- Li2CuO2 in Immm, No. 71: a learned potential, on slabs that it relaxed and DFT didn't weighted surface energy ⟨γ⟩ from the Wulff construction (slabs optimised with an ML potential, not with DFT) 0.795 J/m2, percentage area of the dominant form in the equilibrium habit, from slabs optimised with a machine-learned interatomic potential and not DFT 53 %, equilibrium crystal shape (ECS) flatness (slabs relaxed by ML potential, not DFT) 1.42, Wulff shape elongation (MLIP-relaxed slabs, no DFT relaxation) 1.15, equilibrium morphology sphericity (slabs optimised by ML potential, not by DFT) 0.83
- Rb2SiAs2 in Ibam, No. 72: a learned potential, on slabs that it relaxed and DFT didn't weighted surface energy ⟨γ⟩ from the Wulff construction (slabs optimised with an ML potential, not with DFT) 0.31 J/m2, percentage area of the dominant form in the equilibrium habit, from slabs optimised with a machine-learned interatomic potential and not DFT 39 %, equilibrium crystal shape (ECS) flatness (slabs relaxed by ML potential, not DFT) 1.1, Wulff shape elongation (MLIP-relaxed slabs, no DFT relaxation) 1.839, equilibrium morphology sphericity (slabs optimised by ML potential, not by DFT) 0.87
- Nd4RuAl in F-43m, No. 216, face: (1 0 0): a learned potential, on slabs that it relaxed and DFT didn't weighted surface energy ⟨γ⟩ from the Wulff construction (slabs optimised with an ML potential, not with DFT) 1.25 J/m2, percentage area of the dominant form in the equilibrium habit, from slabs optimised with a machine-learned interatomic potential and not DFT 44 %, equilibrium crystal shape (ECS) flatness (slabs relaxed by ML potential, not DFT) 1, Wulff shape elongation (MLIP-relaxed slabs, no DFT relaxation) 1, equilibrium morphology sphericity (slabs optimised by ML potential, not by DFT) 0.99, Wulff area fraction of {100} from slabs relaxed with a machine-learned potential and not with DFT 6.4 %
- beta-BaZrF6: a learned potential, on slabs that it relaxed and DFT didn't weighted surface energy ⟨γ⟩ from the Wulff construction (slabs optimised with an ML potential, not with DFT) 0.48 J/m2, percentage area of the dominant form in the equilibrium habit, from slabs optimised with a machine-learned interatomic potential and not DFT 35 %, equilibrium crystal shape (ECS) flatness (slabs relaxed by ML potential, not DFT) 1.52, Wulff shape elongation (MLIP-relaxed slabs, no DFT relaxation) 1.14, equilibrium morphology sphericity (slabs optimised by ML potential, not by DFT) 0.88
- Cu2ZnSnS4 in I-42m, face: (0 0 1): a learned potential, on slabs that it relaxed and DFT didn't weighted surface energy ⟨γ⟩ from the Wulff construction (slabs optimised with an ML potential, not with DFT) 0.66 J/m2, percentage area of the dominant form in the equilibrium habit, from slabs optimised with a machine-learned interatomic potential and not DFT 32 %, equilibrium crystal shape (ECS) flatness (slabs relaxed by ML potential, not DFT) 1.49, Wulff shape elongation (MLIP-relaxed slabs, no DFT relaxation) 1, equilibrium morphology sphericity (slabs optimised by ML potential, not by DFT) 0.93, Wulff area fraction of {001} from slabs relaxed with a machine-learned potential and not with DFT 30.1 %
- Ti4N3 in R-3m: a learned potential, on slabs that it relaxed and DFT didn't weighted surface energy ⟨γ⟩ from the Wulff construction (slabs optimised with an ML potential, not with DFT) 2.11 J/m2, percentage area of the dominant form in the equilibrium habit, from slabs optimised with a machine-learned interatomic potential and not DFT 87 %, equilibrium crystal shape (ECS) flatness (slabs relaxed by ML potential, not DFT) 1, Wulff shape elongation (MLIP-relaxed slabs, no DFT relaxation) 1.02, equilibrium morphology sphericity (slabs optimised by ML potential, not by DFT) 0.83
- MgZn3S4 in P-43m, No. 215, face: (1 1 1): a learned potential, on slabs that it relaxed and DFT didn't weighted surface energy ⟨γ⟩ from the Wulff construction (slabs optimised with an ML potential, not with DFT) 0.68 J/m2, percentage area of the dominant form in the equilibrium habit, from slabs optimised with a machine-learned interatomic potential and not DFT 97 %, equilibrium crystal shape (ECS) flatness (slabs relaxed by ML potential, not DFT) 1, Wulff shape elongation (MLIP-relaxed slabs, no DFT relaxation) 1, equilibrium morphology sphericity (slabs optimised by ML potential, not by DFT) 0.913, Wulff area fraction of {111} from slabs relaxed with a machine-learned potential and not with DFT 0.00 %
- Ba3CoO5 in I4/mcm, No. 140, face: (0 0 1): a learned potential, on slabs that it relaxed and DFT didn't weighted surface energy ⟨γ⟩ from the Wulff construction (slabs optimised with an ML potential, not with DFT) 0.89 J/m2, percentage area of the dominant form in the equilibrium habit, from slabs optimised with a machine-learned interatomic potential and not DFT 44 %, equilibrium crystal shape (ECS) flatness (slabs relaxed by ML potential, not DFT) 1, Wulff shape elongation (MLIP-relaxed slabs, no DFT relaxation) 1.142, equilibrium morphology sphericity (slabs optimised by ML potential, not by DFT) 0.95, Wulff area fraction of {001} from slabs relaxed with a machine-learned potential and not with DFT 2 %
- GaSiO3 in P-31m, No. 162: a learned potential, on slabs that it relaxed and DFT didn't weighted surface energy ⟨γ⟩ from the Wulff construction (slabs optimised with an ML potential, not with DFT) 1.40 J/m2, percentage area of the dominant form in the equilibrium habit, from slabs optimised with a machine-learned interatomic potential and not DFT 57 %, equilibrium crystal shape (ECS) flatness (slabs relaxed by ML potential, not DFT) 1, Wulff shape elongation (MLIP-relaxed slabs, no DFT relaxation) 1.06, equilibrium morphology sphericity (slabs optimised by ML potential, not by DFT) 0.959
- AgZn2BO4 in I-42m, No. 121: a learned potential, on slabs that it relaxed and DFT didn't weighted surface energy ⟨γ⟩ from the Wulff construction (slabs optimised with an ML potential, not with DFT) 1.097 J/m2, percentage area of the dominant form in the equilibrium habit, from slabs optimised with a machine-learned interatomic potential and not DFT 39 %, equilibrium crystal shape (ECS) flatness (slabs relaxed by ML potential, not DFT) 1.09, Wulff shape elongation (MLIP-relaxed slabs, no DFT relaxation) 1, equilibrium morphology sphericity (slabs optimised by ML potential, not by DFT) 0.92
- stannite Cu2ZnSiTe4, face: (1 1 0): a learned potential, on slabs that it relaxed and DFT didn't weighted surface energy ⟨γ⟩ from the Wulff construction (slabs optimised with an ML potential, not with DFT) 0.54 J/m2, percentage area of the dominant form in the equilibrium habit, from slabs optimised with a machine-learned interatomic potential and not DFT 34 %, equilibrium crystal shape (ECS) flatness (slabs relaxed by ML potential, not DFT) 1.2, Wulff shape elongation (MLIP-relaxed slabs, no DFT relaxation) 1, equilibrium morphology sphericity (slabs optimised by ML potential, not by DFT) 0.95, Wulff area fraction of {110} from slabs relaxed with a machine-learned potential and not with DFT 0.00 %
- LaPO4 in P21/c, No. 14: a learned potential, on slabs that it relaxed and DFT didn't weighted surface energy ⟨γ⟩ from the Wulff construction (slabs optimised with an ML potential, not with DFT) 0.88 J/m2, percentage area of the dominant form in the equilibrium habit, from slabs optimised with a machine-learned interatomic potential and not DFT 42 %, equilibrium crystal shape (ECS) flatness (slabs relaxed by ML potential, not DFT) 1.05, Wulff shape elongation (MLIP-relaxed slabs, no DFT relaxation) 1.542, equilibrium morphology sphericity (slabs optimised by ML potential, not by DFT) 0.86
- Hf4GeC2 in Cmcm, No. 63: a learned potential, on slabs that it relaxed and DFT didn't weighted surface energy ⟨γ⟩ from the Wulff construction (slabs optimised with an ML potential, not with DFT) 2.24 J/m2, percentage area of the dominant form in the equilibrium habit, from slabs optimised with a machine-learned interatomic potential and not DFT 51 %, equilibrium crystal shape (ECS) flatness (slabs relaxed by ML potential, not DFT) 1.023, Wulff shape elongation (MLIP-relaxed slabs, no DFT relaxation) 1.08, equilibrium morphology sphericity (slabs optimised by ML potential, not by DFT) 0.90
- CdIn4Sb4S in R3m: a learned potential, on slabs that it relaxed and DFT didn't weighted surface energy ⟨γ⟩ from the Wulff construction (slabs optimised with an ML potential, not with DFT) 0.56 J/m2, percentage area of the dominant form in the equilibrium habit, from slabs optimised with a machine-learned interatomic potential and not DFT 51 %, equilibrium crystal shape (ECS) flatness (slabs relaxed by ML potential, not DFT) 1, Wulff shape elongation (MLIP-relaxed slabs, no DFT relaxation) 1.06, equilibrium morphology sphericity (slabs optimised by ML potential, not by DFT) 0.912
- Ti2Zn2In in Cmmm, No. 65, face: (0 1 0): a learned potential, on slabs that it relaxed and DFT didn't weighted surface energy ⟨γ⟩ from the Wulff construction (slabs optimised with an ML potential, not with DFT) 1.70 J/m2, percentage area of the dominant form in the equilibrium habit, from slabs optimised with a machine-learned interatomic potential and not DFT 36 %, equilibrium crystal shape (ECS) flatness (slabs relaxed by ML potential, not DFT) 1.053, Wulff shape elongation (MLIP-relaxed slabs, no DFT relaxation) 1.07, equilibrium morphology sphericity (slabs optimised by ML potential, not by DFT) 0.95, Wulff area fraction of {010} from slabs relaxed with a machine-learned potential and not with DFT 3 %
- Co2Ga2Ge in P-3m1, No. 164: a learned potential, on slabs that it relaxed and DFT didn't weighted surface energy ⟨γ⟩ from the Wulff construction (slabs optimised with an ML potential, not with DFT) 1.69 J/m2, percentage area of the dominant form in the equilibrium habit, from slabs optimised with a machine-learned interatomic potential and not DFT 37 %, equilibrium crystal shape (ECS) flatness (slabs relaxed by ML potential, not DFT) 1, Wulff shape elongation (MLIP-relaxed slabs, no DFT relaxation) 1.09, equilibrium morphology sphericity (slabs optimised by ML potential, not by DFT) 0.94